r2SCAN meta-GGA gives CdSc2Te4 [I-4] a m_h* (harmonic average over directions) of 2.246 m0.
DFT (PBEsol) predicts that Ba2SnTiO6 [P4/mmm] (remark: doubtful) has a m_h* (harmonic average over directions) of 1.149 m0.
DFT (PBEsol) predicts that defect chalcopyrite ZnGa2S4 has a m_h* (harmonic average over directions) of 0.435 m0.
AM05 gives orthorhombic GaAl2Sb3 [Imm2] (uniaxial [010] strain of +2%) a m_h* (harmonic average over directions) of 0.116 m0.
r²SCAN+D3(BJ) predicts that InGaSe2 [R3m] has a m_h* (harmonic average over directions) of 0.248 m0.
DFT-LDA gives trigonal Ga4TeSeS2 [P3m1] a m_h* (harmonic average over directions) of 0.233 m0.
DFT (PBEsol) predicts that monoclinic NaCuH2O2 [C2] has a m_h* (harmonic average over directions) of 2.696 m0.
DFT (PBE) predicts that tetragonal Pb3Ti2O7 [I4/mmm] has a m_h* (harmonic average over directions) of 0.466 m0.
DFT (PBE) gives rhombohedral ZrSn3S8 [R-3m] (uniaxial [0001] strain of -3%) a m_h* (harmonic average over directions) of 0.441 m0, a strain-induced change in total energy of 4.999 meV atom⁻¹ and a uniaxial stress (tension positive) of -2.101 GPa.
DFT (PBE) predicts that monoclinic CsH2AsO4 [P2_1/m] (uniaxial [100] strain of +1%) (remark: doubtful) has a m_h* (harmonic average over directions) of 5.706 m0.
r2SCAN meta-GGA gives cubic CaTiO3 [Pm-3m] (using the CaSnO3 cell parameters) (remark: doubtful) a m_h* (harmonic average over directions) of 1.299 m0.
DFT (PBEsol) predicts that trigonal La5AlO9 [P3m1] has a m_h* (harmonic average over directions) of 4.133 m0.